First-principles data

- trigonal MgBe2As2 (P-3m1): HSE calculated energy gap 1.0 eV
- cubic BiIrTe (P213): r²SCAN total magnetic moment per atom 0.0 μ_B/atom